| compound | symmetry | system | theory | remark | specific surface energy [J/m^2] |
|---|---|---|---|---|---|
| Pt8Ni | I4/mmm | (001) surface, 5.8 Å film | MEAM (force field) | - | 2.2 |
| Ba₂Ca₂SbBiS (1 0 0) surface | I4mm, tetragonal | slab thickness = 13.0 Å | r2SCAN+SOC | - | 0.7 |
| strontium metatantalate (11-20) surface | P-31m, trigonal | slab thickness = 7.9 Å | HSE | - | 1.0 |
| Nb₂RhCo₂ (1 0 0) surface | P4/mbm, tetragonal | slab thickness = 10.1 Å | BEEF-vdW | doubtful: it includes the strain energy of another functional's geometry | 2.7 |
| PrAgSb₂ (1 0 1) surface | P4/nmm, tetragonal | slab thickness = 8.0 Å | PET-OMat-S (machine-learned potential) | - | 0.7 |
| TiGeO₄ (1 1 0) surface | C2/m, monoclinic | slab thickness = 3.5 Å | r2SCAN+D3(BJ) | - | 0.8 |
| CsScGeBr₆ (11-20) surface | P312, trigonal | slab thickness = 14.0 Å | PET-OMat-S (machine-learned potential) | - | 0.1 |
| Zr₅C₄N (0 1 0) surface | Immm, orthorhombic | slab thickness = 9.3 Å | r²SCAN | - | 1.7 |
| La4AgAl | P4/mmm | (110) surface, 5.4 Å film | HSE | doubtful: it includes the strain energy of another functional's geometry | 0.7 |
| MgSc₃In (0 0 1) surface | Cmcm, orthorhombic | slab thickness = 9.3 Å | GGA-PBEsol | - | 1.2 |
| Y₄SiSe₃ (1 0 0) surface | I4/mmm, tetragonal | slab thickness = 14.3 Å | GGA-PBEsol | - | 0.7 |
| Sc₂CrC₂ (0 0 1) surface | C2/m, monoclinic | slab thickness = 16.5 Å | r²SCAN | - | 2.1 |
| Ba₂SH₂ (11-20) surface | P-3m1, trigonal | slab thickness = 8.9 Å | r²SCAN | - | 0.5 |
| Hf₅Zn (1 1 0) surface | P4/mmm, tetragonal | slab thickness = 8.9 Å | HSE | doubtful: it includes the strain energy of another functional's geometry | 1.8 |
| Pt₃Si (0 0 1) surface | Pnma, orthorhombic | slab thickness = 13.8 Å | r2SCAN+SOC | doubtful: it includes the strain energy of another functional's geometry | 1.8 |
| MgAu₆Zn₅ (0 0 1) surface | Immm, orthorhombic | slab thickness = 6.6 Å | GGA-PBEsol | - | 1.0 |
| MoCr₃Rh₄ (1 0 0) surface | I4/mmm, tetragonal | slab thickness = 5.6 Å | r²SCAN | not the ground state; doubtful: it includes the strain energy of another functional's geometry | 2.4 |
| YWN₃ (1 0 0) surface | Ama2, orthorhombic | slab thickness = 3.7 Å | GGA-PBEsol | - | 1.2 |
| η-Ti3N2 | R-3m | (11-20) surface, 7.5 Å film | r²SCAN | - | 2.9 |
| YSc₂N₃ (0 0 1) surface | P4/nmm, tetragonal | slab thickness = 13.8 Å | LDA | doubtful: it includes the strain energy of another functional's geometry | 1.0 |
| PdCu3 | I4/mmm | (100) surface, 5.5 Å film | BLYP | doubtful: it includes the strain energy of another functional's geometry | 1.2 |
| SrHN (0 0 1) surface | Cmcm, orthorhombic | slab thickness = 16.3 Å | SevenNet-0 (machine-learned potential) | - | 0.2 |
| Mg2Si | Pnma | (001) surface, 4.0 Å film | r2SCAN+D4 | doubtful: it includes the strain energy of another functional's geometry | 0.8 |
| LaCoAl (0 1 0) surface | P2₁/c, monoclinic | slab thickness = 8.8 Å | r²SCAN | - | 1.1 |
| V₃Ru (0 0 1) surface | Cmcm, orthorhombic | slab thickness = 10.4 Å | r2SCAN+SOC | - | 3.1 |
| HfZr₂MoC₄ (0 1 0) surface | C2/m, monoclinic | slab thickness = 6.4 Å | HSE | doubtful: it includes the strain energy of another functional's geometry | 3.1 |
| NaMg₂AlSe₄ (1 0 0) surface | I-42m, tetragonal | slab thickness = 9.4 Å | SOGGA | doubtful: it includes the strain energy of another functional's geometry | 0.6 |
| BeZnS₂ (1 1 0) surface | Pmn2₁, orthorhombic | slab thickness = 9.7 Å | HSE | - | 1.1 |
| La5YSb6 | C2/m | (010) surface, 13.6 Å film | HSE | doubtful: it includes the strain energy of another functional's geometry | 1.0 |
| V₅Cr₄ (1 0 0) surface | I4/mmm, tetragonal | slab thickness = 8.7 Å | r2SCAN+rVV10 | - | 4.0 |
| Fr2Te3 | Cmc21 | (110) surface, 20.8 Å film | r2SCAN+D4 | - | 0.2 |
| Y₄Ge₂N (0 0 1) surface | I4/mmm, tetragonal | slab thickness = 22.6 Å | TM | doubtful: it includes the strain energy of another functional's geometry | 1.0 |